Computed values

PtSSe in No. 166, 2D sheet, 1-layer slab by MS1 (remark: doubtful: it includes the strain energy of another functional's geometry) => formation energy per atom -0.37 eV/atom
Ba3SrPd2Ag6Ga8 in Fmm2 by r2SCAN => formation energy per atom -0.40 eV/atom
Ga6P2As3Sb in No. 25 by r2SCAN => formation energy per atom -0.42 eV/atom
NiSbAs in No. 31 by PBEsol => formation energy per atom -0.26 eV/atom
Fe3Co2Ni in No. 99 by PET-OMat-S (machine-learned potential) => formation energy per atom 0.03 eV/atom
Ti4Pt2SiGe3 in No. 38 by r2SCAN => formation energy per atom -0.76 eV/atom
YNbN2O in No. 26 by LAK => formation energy per atom -2.16 eV/atom
Cd4PbSn3S8 in Pmm2 by PET-OMat-S (machine-learned potential) => formation energy per atom -0.47 eV/atom